First-principles data

r²SCAN+U+rVV10 gives monoclinic Fe2SbI8 in Cm, #8 a Fe 3d electron count per atom (filled states) of 6.2, a barycentre of the filled part of the Fe 3d band referenced to the valence band edge Ev of -4.81 eV, a Sb 5s electron count per atom (filled states) of 2.0, a barycentre of the filled part of the Sb 5s band referenced to the valence band edge Ev of -8.40 eV, a Sb 5p electron count per atom (filled states) of 2.4 and an I 5p electron count per atom (filled states) of 5.3.
DFT-r2SCAN predicts that monoclinic Ba8MgIn2 in C2/m, #12 has an elastic stiffness constant C44 of 10.5 GPa, an elastic stiffness constant C55 of 4.7 GPa, an elastic stiffness constant C66 of 10.7 GPa, an elastic stiffness constant C15 of -1.6 GPa, an elastic stiffness constant C25 of -0.2 GPa and an elastic stiffness constant C35 of -0.5 GPa.
DFT-r2SCAN predicts that triclinic Sr3OsO6 in P-1, #2 has an elastic stiffness constant C45 of -3.3 GPa, an elastic stiffness constant C46 of -8.9 GPa and an elastic stiffness constant C56 of 13.3 GPa.
r²SCAN+U gives monoclinic LiCu2MnCl6 in C2/c, #15 an average Bader volume per Li atom of 3.7 Å³, an average Bader volume per Cu atom of 13.8 Å³, an average Bader volume per Mn atom of 11.4 Å³ and an average Bader volume per Cl atom of 28.0 Å³.
DFT-r2SCAN gives TmScO2Se in P21/m a ΔHf of -3.37 eV per atom.
r²SCAN+rVV10 gives monoclinic AgIrI4 in C2/m, #12 an in-plane electron mass of 0.76 m0, an n-type DOS effective mass of 4.3 m0, an effective density of states for electrons at room temperature of 2.2e+20 per cm³, an energy distance from the lowest conduction band to the next of 0.32 eV, a mh* of 0.71 m0 and a mh* (∥ layers) of 0.55 m0.
r²SCAN+rVV10 gives monoclinic AmO2(H2AsO4)2·H2O in C2/c, #15 a magnetization M of 0.15 μB per atom.
DFT-r2SCAN gives tetragonal La2CoZnIn in P4/mmm, #123 a plasma frequency ωp of 3.89 eV, a Fermi-surface rms average of vF of 4.90 ×10⁵ m/s, a product of resistivity and mean free path of 17.5 ×10⁻¹⁶ Ω m², a lowest plasma frequency ωp of 3.68 eV, a largest principal value of ωp of 3.99 eV and a product of resistivity and electron mean free path along the most favourable axis of 16.8 ×10⁻¹⁶ Ω m².
r²SCAN + spin-orbit coupling predicts that Ac2InSbO7 in Imma has an energy separation of the spin-split valence bands of 0.00 meV, a valence-band spin-splitting coefficient α of 0.00 eV Å, a conduction-band spin splitting Δc of 0.00 meV and a SOC-induced spin-splitting parameter α (conduction band) of 0.00 eV Å.
r²SCAN+U predicts that monoclinic Ni3Sb(PO4)4 in Pm, #6 has a total spin moment (SOC included) of 5.00 μB per formula unit.
DFT-r2SCAN gives Sc3CS2 in C2/m a C_abs/V of a small sphere in water (400–700 nm) of 9.4 μm²/μm³ and a C_abs/V of a small sphere in water (700–1350 nm) of 18 μm²/μm³.
DFT-HSE06 gives hexagonal K2Zn2SbAs in P-6m2, #187 a calculated band gap of 0.42 eV.
DFT-r2SCAN predicts that monoclinic CuRh2Se4 in C2/m, #12 has an ε2 at 0.5 eV excluding the intraband (Drude) term of 17, an ε2 at 0.75 eV excluding the intraband (Drude) term of 28, an ε2 at 1 eV excluding the intraband (Drude) term of 25, an ε2 at 1.25 eV excluding the intraband (Drude) term of 23, an ε2 at 1.5 eV excluding the intraband (Drude) term of 20 and an ε2 at 2 eV excluding the intraband (Drude) term of 21.
DFT-r2SCAN gives ScPt2Zn in I4/mmm a shear modulus μ of 71.7 GPa, a modulus of elasticity of 189 GPa, a lateral contraction ratio ν of 0.32, a ρ_calc of 13.3 g/cm^3, a bulk modulus of 174 GPa and an AU of 0.73.
DFT-r2SCAN predicts that orthorhombic WNi2Rh in Pmmn, #59 has an ε2 at 3 eV excluding the intraband (Drude) term of 31 and an ε2 at 5 eV excluding the intraband (Drude) term of 9.0.
r²SCAN+rVV10 gives rhombohedral Ra2PCl in R-3m, #166 a mean Bader effective charge QB of Ra of 1.41 e, a mean Bader effective charge QB of P of -1.94 e and a mean Bader effective charge QB of Cl of -0.89 e.
DFT-r2SCAN gives Rh2In2Ga in P4/mbm an ε2 at 3 eV excluding the intraband (Drude) term of 9.8 and an ε2 at 5 eV excluding the intraband (Drude) term of 12.
DFT-r2SCAN gives Tm6Zn23 in Fm-3m a C_abs/V of a small sphere in water (400–700 nm) of 12 μm²/μm³ and a C_abs/V of a small sphere in water (700–1350 nm) of 3.5 μm²/μm³.
DFT-r2SCAN gives Nb3Si in I-4 a Nb-4d N(EF) per eV per Nb atom of 0.78 and a Si-3p N(EF) per eV per Si atom of 0.12.
DFT-r2SCAN predicts that monoclinic Ga2TiO5 in C2/c, #15 has an average Bader volume per Ga atom of 7.2 Å³, an average Bader volume per Ti atom of 6.8 Å³ and an average Bader volume per O atom of 12.0 Å³.
DFT-r2SCAN gives tetragonal Ni15RhAl4 in P4/mmm, #123 a calculated band gap of 0.00 eV.
DFT-r2SCAN predicts that MoRh6Ir2 in C2/m has a density of states at the Fermi energy including spin-orbit interaction of 0.91 per eV per atom.
DFT-r2SCAN gives tetragonal EuRu2P2 in I4/mmm, #139 an elastic stiffness constant C11 of 270 GPa, an elastic stiffness constant C12 of 103 GPa, an elastic stiffness constant C13 of 51.8 GPa, an elastic stiffness constant C33 of 69.2 GPa, an elastic stiffness constant C44 of 41.9 GPa and an elastic stiffness constant C66 of 137 GPa.
r²SCAN+rVV10 predicts that monoclinic Tl5BrF4 in C2/m, #12 has an energy separation between the two highest valence bands of 0.80 eV.